1. C_i near the nitrided SiO2/4H-SiC(11-20) interface, interface 2, site 0.9 Å inside 4H-SiC, bonding (1C, 2Si) at +2 and 4Si at -2: HSE06 (remark: one site in one model; the defect moves or rebonds away from this site) M_tot (spin) for charge state -2 0.00 μB, d(C–Si), shortest bond of the C atom, q = -2 1.846 Å, net atomic charge on the C atom from IAO population analysis, charge state -2 -1.07 e
2. a-InGaZnO (In:Ga:Zn = 3:1:1), In atom (bonded to 4 O and 1 H; to 5 O without the defect; 2.20 Å from the defect) at an O vacancy holding one H (charge -1; as H on metal; the missing O was bonded to 2 In and 2 Zn; nearest metals Zn at 1.7 Å, In at 2.2 Å, Zn at 2.3 Å, In at 2.6 Å and Zn at 3.7 Å): HSE06 on r²SCAN geometries (remark: such values missed their lab check, which had only other elements; a learned potential made the glass; it may ionize in a larger cell; metals trap two of the electrons, and in HSE06 such forms are almost never as stable as charge +1) quadrupole coupling constant C_Q of ¹¹⁵In 291 MHz
3. MoH2Cp2 adsorbed on Mo(110) precovered with 10.3 CO per nm², lateral cell area: 1.75 nm²: rev-vdW-DF2 (remark: an adsorbate's ring lies on the surface, and has nearly left its metal; an adsorbed state may be short-lived) shortest Mo(adsorbate)–Mo(surface) bond length 2.75 Å, smallest bond length between C of the adsorbate and Mo of the surface 2.14 Å, smallest bond length between H of the adsorbate and Mo of the surface 1.89 Å, maximum C-C bond length within the adsorbate 1.51 Å, d_max(Mo-C) within the adsorbate 2.47 Å, d_max(Mo-H) within the adsorbate 2.08 Å
4. Ga-Zn-O in the amorphous phase (Ga:Zn at. ratio 1:5), O atom (neighbours Ga at 1.86 Å (which has 4 O), Zn at 2.00 Å (4 O), Zn at 2.01 Å (4 O), Zn at 2.16 Å (4 O)), defect-free, melt-quenched sample 3, broadened by 1 eV, energy scale aligned to the experimental peak of ZnO: r²SCAN with half a core hole (remark: such values missed their lab check; a learned potential made the glass) oxygen K-edge photoabsorption onset (defined by σ reaching 0.25 Mb) 531.99 eV, center of gravity of the O K-edge absorption from 528 to 548 eV 538.97 eV, X-ray absorption peak energy Ep (O K edge, 1st of 3 peaks) 534.5 eV, O K-edge absorption peak energy (2nd of 3 peaks) 537.4 eV, energy of the 3rd of 3 peaks in the O K-edge XAS spectrum 542.6 eV
5. cubic PtAl (P213), freestanding 0.73 nm thick membrane with (100) surface orientation, made, 6 atomic layers, both surfaces ending in Al/Pt, truncated 0.92 Å above the next Al/Pt layer, ordered top-side F adsorbate layer, 4.2 × 10¹⁴ atoms/cm²: RPBE on rescaled r²SCAN geometries (remark: this method missed its lab check on elements' work functions) electron work function W, mean of the top and bottom sides 5.42 eV
6. amorphous In-Ga oxide (In:Ga = 2:1), defect-free, quenched sample 8: r²SCAN ΔSCF (remark: such values missed their lab check; a learned potential made the glass) change in the average core-level separation Eb(O 1s) − Eb(In 3d) compared with the In2O3 crystal 0.07 eV, change in the mean core-level separation Eb(O 1s) − Eb(Ga 2p) compared with the β-Ga2O3 crystal -0.40 eV
7. HF adsorbed on Al-terminated D023-ZrAl3(110): rev-vdW-DF2 (remark: this method missed its lab check on binding energies; some starts fell apart, so it may be short-lived) adsorption free energy in the harmonic approximation at 200 °C and 10 Pa 0.68 eV, adsorption free energy in the harmonic approximation at 300 °C and 10 Pa 0.88 eV, adsorption free energy in the harmonic approximation at 400 °C and 10 Pa 1.08 eV
8. vitreous Nb2O5, reaction Nb-O + HCl → Nb-Cl + H-O of one molecule with one Nb-O bond, one bond selected for low ETS, r = 2.09 Å, CN(attacked Nb) = 5 O, CN(leaving O) = 2 Nb, θ(Nb–O–Nb) = 127°: r²SCAN+rVV10 (remark: a learned potential made the glass) computed HOMO–LUMO gap at Γ of the initial molecule-free cell 3.30 eV
9. monoclinic ZrO2 (P21/c), H_i–Ca_Zr pair, net charge -1 e: r²SCAN (remark: such values missed their lab check, which had only other elements) Zr 3d EB(defective) − EB(pristine) in the initial-state picture for an atom 3.0 Å from the defect centre -0.28 eV, Zr 3d EB(defective) − EB(pristine) in the initial-state picture for an atom 3.1 Å from the defect centre -0.01 eV, Zr 3d EB(defective) − EB(pristine) in the initial-state picture for an atom 3.3 Å from the defect centre -0.17 eV, Zr 3d EB(defective) − EB(pristine) in the initial-state picture for an atom 3.7 Å from the defect centre -0.34 eV, Zr 3d EB(defective) − EB(pristine) in the initial-state picture for an atom 3.8 Å from the defect centre -0.10 eV
10. bond cleavage in adsorbed SiBr2Cl yielding SiBrCl* + Br* on the Mo/Si termination of tetragonal MoSi2(110): r²SCAN+rVV10//rev-vdW-DF2 (remark: not checked against measurements) ΔrE for separately adsorbed species -0.23 eV
11. bond scission in Al(CH3)3* to give Al(CH3)2* and CH3* on Al-terminated Al3Ta(110) with a pre-existing I adlayer of 5.7 atoms per nm², lateral cell area: 1.4 nm²: optB88-vdW//rev-vdW-DF2 (remark: the same calculation in rev-vdW-DF2 missed its lab check on clean surfaces' barriers; the layer rearranges into a higher form than its reference, and a lower one may exist; it may split as it lands; only an estimate, as no saddle converged) activation energy (Ea) relative to the adsorbed reactant state 0.37 eV
12. alpha-Al2O3 (R-3c), Ir_Al defect, charge +3, spin 3/2, about C3 symmetry, nucleus: O with 4 Al at 1.83 to 2.03 Å, 3.48 Å from the atom with the most spin, mean of 3 alike: HSE06 ¹⁷O HFC principal value Aii (lowest in magnitude) -0.05 MHz, ¹⁷O principal hyperfine coupling constant (middle by magnitude) -0.25 MHz, ¹⁷O principal hyperfine coupling constant (largest in magnitude) -3.24 MHz, core spin-polarisation contribution to A_iso(¹⁷O) 0.82 MHz
13. single Rh adatom at an A step (with a square microfacet) of Pt(111): PBEsol (remark: the same calculation in r2SCAN+rVV10 missed its lab check on metal adatoms; functionals disagree on its spin) adsorption energy of the adatom attached to the step from the lower terrace, free-atom reference (negative = bound) -5.927 eV
14. (2×2)-O_hcp/Ru(0001) at θ_O = 0.25, C atom (bonded to H and 2 C, and to O of the surface) of intact adsorbed CpH, areal coverage of 0.99 per square nanometer: r²SCAN+rVV10 (remark: a bond of the surface opens) r(C-H) 1.09 Å, C-C bond length (min) 1.53 Å, longest C-C bond distance 1.55 Å, C–O bond length to the surface 1.44 Å, Δz above the uppermost heavy atom of the adsorbate-free surface 1.4 Å
15. monoclinic (P21/c) Hf0.5Zr0.5O2 with Sr on 3.12% of the cation sites, compensating vacancies on 1.56% of the O sites and uncompensated vacancies on 1.56% of the O sites, stress-free, one quasi-random Zr16Hf15SrO62 cell: r²SCAN+rVV10 mass density 7.789 g/cm^3, effective IR-active phonon frequency 344 cm^-1
16. antipolar orthorhombic (Pbca) HfO2 with N on 3.12% of the anion sites and H on 3.12% of the anion sites, stress-free, Hf32O60N2H2 cell: PBEsol (remark: not checked against measurements) ΔE vs. Pca2_1 -16.5 meV per formula unit
17. clean TiN(100) surface, Cl atom (in Cl4W; bonded to W, and to Ti of the surface; one of 4 alike) of the adsorbed product of the step WCl5 → WCl4* + Cl*, areal coverage of 0.86 per square nanometer: PBEsol ΔSCF on r²SCAN+rVV10 geometries (remark: its lab check passed, but had no case like this; may be in another magnetic state; the product may have lower forms) EB(Cl 2p3/2) (EF = 0, calibrated to one experimental line) 199.16 eV
18. zinc-blende SiC, Fe_Si defect, 3C polytype, charge +1, spin 1/2, about D2d symmetry, nucleus: C with 4 Si at 1.89 Å, 4.74 Å from the atom with the most spin, mean of 8 alike: r²SCAN on HSE06 geometries (remark: the ground state is unsure; may be spin-contaminated) ∫(ρ↑ − ρ↓) dV over the atom's Voronoi cell -0.006 electrons
19. the reaction Rh(EtCp)(chd)* → Rh(cyclo[CH2CHCHCHCHCH])(EtCp)* + H* on Rh(211) precovered with 1.1 (EtCp) per nm², 1.78 nm² cell, chd: 1,3-cyclohexadiene: harmonic transition-state theory on r²SCAN+rVV10//rev-vdW-DF2 (remark: the same calculation in rev-vdW-DF2 missed its lab check on clean surfaces' barriers; the slab's lower magnetic state isn't used; may be too fast, as any rise to the separated fragments isn't counted) base-10 logarithm of the reaction probability per incident gas molecule at 300 °C, if not blocked by the layer 0.0
20. a-SiO2 surface at a coverage of 4.1 OH/nm², band of the bend of CH bonded to two C and Ru (mixed with the C-C stretch of CH bonded to two C and Ru; the highest in wavenumber of 3 such; 2 modes per cell) at the reacting site before the step O-H* + O-Ru(EtCp)* → (O)2Ru* + EtCpH (earlier: Ru(EtCp)(dmpd) binds at O-H and loses dmpd as Hdmpd; dmpd = 2,4-dimethylpentadienyl), A_cell = 1.5 nm²: rev-vdW-DF2 (remark: not checked against measurements; one small patch, and a learned potential made the glass) infrared intensity per cell for polarization perpendicular to the surface 0.7 km/mol
21. CuAu-I ordered InGaAs2 (P-4m2), Rh on Ga's site, net spin 1 μB at charge +1 and 2 μB at charge 0: r²SCAN (remark: the spin is unsure) generalized coordinate change ΔQ, charge states +1/0 2.38 amu^½ Å, max. atomic displacement, +1/0 0.10 Å
22. interstitial-type O defect near the boundary of non-crystalline SiO2 on non-crystalline InGaZnO4, within amorphous InGaZnO4 at 5.7 Å from interface 1, bonding changes from 1 In + 1 O + 1 Zn at charge +2 to 2 Ga + 1 In + 1 Zn at charge -2: HSE06 (remark: one site in one model; the defect moves or rebonds away from this site; not converged with the cell's size; an unsure charge correction; its depth differs with its charge; this method missed its lab check) (+2/0) charge transition level above the VBM of amorphous InGaZnO4 1.33 eV, EC − Et (+2/0, a-InGaZnO4) 1.30 eV, (+2/0) charge transition level above the VBM of amorphous SiO2 2.51 eV, EC − Et (+2/0, a-SiO2) 4.97 eV
23. rutile GeO2 (P42/mnm), Au_Ge defect, charge -1, spin 1, about D2h symmetry, nucleus: O with 2 Ge at 1.81 Å and 1 Au at 2.07 Å, 2.07 Å from the atom with the most spin, mean of 2 alike: DD-PBE0 on HSE06 geometries ¹⁷O isotropic hyperfine coupling constant -71.6 MHz, anisotropic ¹⁷O hyperfine coupling constant b (A∥ = a + 2b) -10.2 MHz, ¹⁷O CQ 8.31 MHz, ∫(ρ↑ − ρ↓) dV over the atom's Voronoi cell 0.120 electrons
24. face-centered cubic Au, V_Au–Sn_Au pair, most stable configuration on the diffusion path: PBEsol (remark: a rival form or path lies close; this method missed its lab check) Ω_rel -2.8 Å³
25. clean (100) surface of nickel, etch step CF4(g) → CF3 (on 3 Ni) + F (on 2 Ni) (CF4 breaking its C-F bond), A = 0.96 nm² per surface cell: transition-state theory on r²SCAN+rVV10 (remark: not checked against measurements) log10 of the pseudo-first-order rate constant in s⁻¹ per free site, from the gas at 1 Torr and 25 °C -16.1, log10 of the pseudo-first-order rate constant in s⁻¹ per free site, from the gas at 1 Torr and 250 °C -7.5, log10 of the pseudo-first-order rate constant in s⁻¹ per free site, from the gas at 1 Torr and 600 °C -2.7, log10 k (k in s⁻¹) at 25 °C, starting from the adsorbed state -9.6, log10 k (k in s⁻¹) at 250 °C, starting from the adsorbed state 0.2
26. SiH3N(CH3)2 adsorbed on Si-terminated PtSi(011) (axes b < a < c) precovered with 3.8 N(CH3)2 per nm², lateral cell area: 1.58 nm²: rev-vdW-DF2 smallest bond length between N of the adsorbate and Si of the surface 2.02 Å, d_max(C-N) within the adsorbate 1.50 Å, N–Si bond distance in the adsorbate 1.82 Å, d_max(Si-H) within the adsorbate 1.50 Å
27. C-type Y2O3, H_i–H_i pair, charge -1, spin 1/2, about C3 symmetry, nucleus: Y with 6 O at 2.27 to 2.31 Å, 4.36 Å from the atom with the most spin, mean of 3 alike: DD-PBE0 on HSE06 geometries (remark: this charge is never the stable one; the isotropic part lacks core polarization) isotropic part of the ⁸⁹Y hyperfine tensor -2.82 MHz, A_dip(⁸⁹Y) (A∥ = A_iso + 2A_dip) -0.43 MHz
28. wet-etch scission of the Si-O linkage of the low-k or silane-monolayer model cluster Si(C(CH3)3)(OH)2-OSiH3 by HF in the presence of H3O⁺, explicit solvation by 3 extra waters, 1 molar etchant in preassociated form, associative channel, distinct from the lowest channel identified: ωB97M-V/SMD//B3LYP-D4 (remark: this method missed its lab check) Δ‡G at 25 °C (greatest increase from the reactants or any preceding local minimum) 75.6 kJ mol⁻¹
29. N vacancy close to the GaN(1-100)/SiO2 interface, 0.5 Å deep in GaN from interface 1, site coordinated by 3 Ga and 1 Si: HSE06 (remark: one site in one model; a metastable level; includes a wider rearrangement of the stack; this method missed its lab check) Et − Ev (+2/+1), GaN 1.34 eV, E_CBM(GaN) − ε(+2/+1) 1.87 eV, (+2/+1) charge transition level above the VBM of amorphous SiO2 2.23 eV, EC − Et (+2/+1, a-SiO2) 5.24 eV
30. CCHCHC adsorbed on Al-terminated Ni2Al3(10-11): optB88-vdW//rev-vdW-DF2 (remark: the same calculation in rev-vdW-DF2 missed its lab check) formation energy relative to CH4(g) and H2(g) 4.49 eV
31. *CH2 + *O → *CH + *OH on Ir(100): harmonic transition-state theory on r²SCAN+rVV10//rev-vdW-DF2 (remark: the same calculation in rev-vdW-DF2 missed its lab check on barriers) lg(k_rev/s⁻¹) at 300 °C, site-normalised, unit coverages 0.4
32. antipolar Pbca Hf0.5Zr0.5O2 co-doped with 3.12% Sc on the cation sublattice and 1.56% H on the anion sublattice, fully relaxed Zr16Hf15ScO63H supercell, one special quasi-random structure: HSE06 on r²SCAN+rVV10 geometries (remark: not checked against measurements) ΔE vs. Pca2_1 -7.2 meV per formula unit